Task: estimate the DFT-HSE06 result for TaNb3B4 [Pm-3m].
Answer: electronic density of states near the Fermi level (within about 0.4 eV) 0.160 states/eV per atom, modulus of rigidity (Hill average) 162.5 GPa, polycrystalline Young's modulus (Hill) 402.5 GPa, ω_max(Γ) of the simulation cell 600.4 1/cm, ΔH_mix relative to TaB (Fm-3m) and NbB (Fm-3m) -0.942 meV atom⁻¹ and Poisson's ratio (Hill) 0.238

Task: estimate the DFT-r2SCAN result for Pb5CdS6 [C2/m].
Answer: cell parameter a 7.253 Å, b lattice parameter 12.44 Å and cell parameter along the c axis 7.253 Å

Q: What does DFT-r2SCAN give for indium arsenate [Cmcm]?
A: The cell parameter a is 5.586 Å, the b lattice parameter is 8.201 Å and the cell parameter along the c axis is 6.863 Å.

Q: What does PBEsol+DMFT give for MgZrIrCo [F-43m]?
A: The largest persistent d-electron local moment in the paramagnet is 0.248 μB and the largest unscreened (instantaneous) d-shell local moment is 1.431 μB.